Simulation summary

compound & system & method & remark & result \\
\hline
clean Ag(111) & ordered monolayer of the thiol C4H10S (R-SH → RS* + ½ H2, R = butyl) & r2SCAN+rVV10 on rev-vdW-DF2 geometries & this kind of calculation missed its lab check; without the metal adatoms that real thiolates bind & surface coverage that minimizes the energy per molecule (out of 3.97, 4.63 and 5.56) 3.97 molecules/nm² \\
α-quartz SiO$_{2}$(0001) with a surface concentration of geminal silanols of 9.7 × 10¹⁴ cm⁻² & ordered monolayer of the aminosilane C6H17NSi (O-H* + R-SiMe2(NMe2) → O-SiMe2R* + HNMe2, R = ethyl) & BEEF-vdW on rev-vdW-DF2 geometries & this kind of calculation missed its lab check & surface coverage that minimizes the energy per molecule (out of 1.95, 2.44 and 3.25) 1.95 molecules/nm² \\
TiO$_{2}$ (anatase, (101) surface, no adsorbates) & ordered monolayer of the thiol C11H22S (R-SH → RS* + H*, R = undec-10-enyl, H* on a surface anion) & BEEF-vdW on rev-vdW-DF2 geometries & this kind of calculation missed its lab check; at one density or more, protons moved, so the layer isn't quite the equation's product & surface coverage that minimizes the energy per molecule (out of 2.58, 3.45 and 5.17) 2.58 molecules/nm² \\
unmodified WO$_{3}$(001) in the monoclinic phase & ordered monolayer of the phosphonic acid C18H39O3P (R-PO(OH)2 → RPO3H* + H*, R = octadecyl, H* on a surface anion) & r2SCAN+rVV10 on rev-vdW-DF2 geometries & this kind of calculation missed its lab check; at one density or more, protons moved, so the layer isn't quite the equation's product & most favorable packing density by energy per molecule (1.84 or 3.69) 3.69 molecules/nm² \\
bare Cu2O(111) & ordered monolayer of the thiol C11H22S (R-SH → RS* + H*, R = undec-10-enyl, H* on a surface anion) & optB88-vdW on rev-vdW-DF2 geometries & this kind of calculation missed its lab check; a non-stoichiometric surface may be more stable; at one density or more, the molecules pull a cation off the surface, and may etch it; at one density or more, includes a rearrangement of the surface & most favorable packing density by energy per molecule (3.23 or 4.84) 3.23 molecules/nm² \\
bare TiN(100) & ordered monolayer of the thiol C6H6S (R-SH → RS* + ½ H2, R = phenyl) & r2SCAN+rVV10 on rev-vdW-DF2 geometries & this kind of calculation missed its lab check & surface coverage that minimizes the energy per molecule (out of 3.2, 3.74 and 4.48) 3.20 molecules/nm² \\
bare Cu(111) & ordered monolayer of the carboxylic acid C11H5F17O2 (R-COOH → RCOO* + ½ H2, R = 1H,1H,2H,2H-perfluorodecyl) & optB88-vdW on rev-vdW-DF2 geometries & this kind of calculation missed its lab check & surface coverage that minimizes the energy per molecule (out of 2.6, 3.04 and 3.64) 3.64 molecules/nm² \\
clean Co(0001) & ordered monolayer of the carboxylic acid C13H26O2 (R-COOH → RCOO* + ½ H2, R = dodecyl) & optB88-vdW on rev-vdW-DF2 geometries & this kind of calculation missed its lab check & surface coverage that minimizes the energy per molecule (out of 3.81, 4.76 and 5.44) 4.76 molecules/nm² \\
bare Mo(110) & ordered monolayer of the phosphonic acid C11H25O3P (R-PO(OH)2 → RPO3H* + ½ H2, R = undecyl) & optB88-vdW on rev-vdW-DF2 geometries & this kind of calculation missed its lab check & surface coverage that minimizes the energy per molecule (out of 3.58, 4.09 and 4.77) 4.77 molecules/nm² \\
clean W(110) & ordered monolayer of the amine C10H6F17N (R-NH2 → RNH2*, R = 1H,1H,2H,2H-perfluorodecyl) & optB88-vdW on rev-vdW-DF2 geometries & this kind of calculation missed its lab check & surface coverage that minimizes the energy per molecule (out of 2.36, 2.83 and 3.54) 2.83 molecules/nm² \\
unmodified HfO$_{2}$($\bar{1}$11) in the monoclinic phase & ordered monolayer of the amine C4H11N (R-NH2 → RNH2*, R = butyl) & rev-vdW-DF2 & this kind of calculation missed its lab check & most favorable packing density by energy per molecule (2.29 or 4.58) 2.29 molecules/nm² \\
α-Al$_{2}$O$_{3}$ (surface orientation (0001), no adsorbates) & ordered monolayer of the thiol C11H24OS (R-SH → RS* + H*, R = 11-hydroxyundecyl, H* on a surface anion) & optB88-vdW on rev-vdW-DF2 geometries & this kind of calculation missed its lab check & surface coverage that minimizes the energy per molecule (out of 2.56, 3.41 and 5.11) 5.11 molecules/nm² \\
bare rutile SnO2(110) & ordered monolayer of the thiol C4H10S (R-SH → RS* + H*, R = butyl, H* on a surface anion) & BEEF-vdW on rev-vdW-DF2 geometries & this kind of calculation missed its lab check; sensitive to the slab's thickness; at one density or more, the slab's gap closes, so charge may pass between its sides & surface coverage that minimizes the energy per molecule (out of 2.33, 3.11 and 4.66) 2.33 molecules/nm² \\
bare Ru(0001) & ordered monolayer of the thiol C6H6S (R-SH → RS* + ½ H2, R = phenyl) & rev-vdW-DF2 & this kind of calculation missed its lab check & surface coverage that minimizes the energy per molecule (out of 3.17, 3.97 and 4.54) 3.17 molecules/nm² \\
bare wurtzite ZnO(10-10) & ordered monolayer of the phosphonic acid C12H27O3P (R-PO(OH)2 → RPO3H* + H*, R = dodecyl, H* on a surface anion) & rev-vdW-DF2 & this kind of calculation missed its lab check; at one density or more, a proton has passed between the heads, so the equation gives their average form; at one density or more, protons moved, so the layer isn't quite the equation's product & surface coverage that minimizes the energy per molecule (out of 2.39, 2.98 and 3.98) 2.39 molecules/nm² \\
Si(111), with one H on each top Si atom & ordered monolayer of the alkyne C20H38 (Si-H* + R-C≡CH → Si-CH=CHR*, R = octadecyl) & optB88-vdW on rev-vdW-DF2 geometries & this kind of calculation missed its lab check & surface coverage that minimizes the energy per molecule (out of 3.13, 3.91 and 5.21) 3.91 molecules/nm² \\
β-Si$_{3}$N$_{4}$(0001) surface bearing 6.0 OH and 6.0 NH per square nanometer & ordered monolayer of the silanetriol C2H8O3Si (O-H* + R-Si(OH)3 → O-Si(OH)2R* + H2O, R = ethyl) & rev-vdW-DF2 & this kind of calculation missed its lab check; the silanes aren't cross-linked & most favorable packing density by energy per molecule (2 or 4) 2.00 molecules/nm² \\
clean Ta(110) & ordered monolayer of the phosphonic acid C8H19O3P (R-PO(OH)2 → RPO3H* + ½ H2, R = octyl) & r2SCAN+rVV10 on rev-vdW-DF2 geometries & this kind of calculation missed its lab check & surface coverage that minimizes the energy per molecule (out of 3.72, 4.35 and 5.21) 4.35 molecules/nm² \\
unmodified ZrO$_{2}$($\bar{1}$11) in the monoclinic phase & ordered monolayer of the carboxylic acid C19H38O2 (R-COOH → RCOO* + H*, R = octadecyl, H* on a surface anion) & r2SCAN+rVV10 on rev-vdW-DF2 geometries & this kind of calculation missed its lab check & most favorable packing density by energy per molecule (2.25 or 4.51) 2.25 molecules/nm² \\